Calculated properties

Compound  Case  Functional  Remark  E_t − E_V (+1/0, o-HfO2) [eV]
O vacancy near the o-HfO2(100)/a-SiO2 interface  2-coordinated site (all Si) in amorphous SiO2, 4.6 Å away from interface 2  r²SCAN  one site in one model; a metastable level in HSE06; the same calculation in HSE06 missed its lab check  0.05